According to r2SCAN+U, huntite-type LaFe3B4O12 has an electron density-of-states effective mass of 22 m_0, an effective DOS Nc (T = 300 K) of 2.7e+21 cm^-3, an energy distance to the next-lowest conduction band with the same spin orientation of 0.01 eV, an effective mass (holes) of 3.0 m_0, a hole density-of-states effective mass of 3.0 m_0 and a valence band effective density of states Nv at room temperature of 1.3e+20 cm^-3.
According to r2SCAN, La3ONSe2 (C2/m) has an electron density-of-states effective mass of 1.1 m_0, an effective DOS Nc (T = 300 K) of 2.9e+19 cm^-3, a splitting between the lowest and second-lowest conduction bands of 0.29 eV, an effective mass (holes) of 2.2 m_0, a hole density-of-states effective mass of 3.3 m_0 and a valence band effective density of states Nv at room temperature of 1.5e+20 cm^-3.